Calculations on oxygen vacancy with incorporated hydrogen near the interface between amorphous SiO2 and the amorphous InGaZnO4 beneath it (a-InGaZnO4 side of interface 1, d = 2.2 Å) with TASK (remark: one site in one model; a metastable level in HSE06; the glass itself may hold the carrier; the passivant doesn't stay bonded at the defect; includes a wider rearrangement of the stack; its depth differs with its charge; the same calculation in HSE06 missed its lab check) yield a transition level above valence band of amorphous InGaZnO4 (+2/+1) of 0.97 eV.